DFT results

- hydroxylated α-cristobalite SiO₂(101) (single silanols, 4.9 OH/nm²), O atom (in a molecule with no bond to the surface; bonded to C; accepting 2 H bonds from O) of intact adsorbed acetic acid, coverage 0.61 per nm²: r2SCAN ΔSCF on r2SCAN+rVV10 geometries (remark: its lab check passed, but had no case like this) core-level O 1s binding energy (from the vacuum level of the adsorbate-free surface, calibrated to one measured line) 538.30 eV, core-level O 1s binding-energy shift (relative to the substrate's own line) 0.33 eV, initial-state part of the O 1s shift (relative to the substrate's own line) 0.21 eV, final-state (screening) part of the O 1s shift (relative to the substrate's own line) 0.12 eV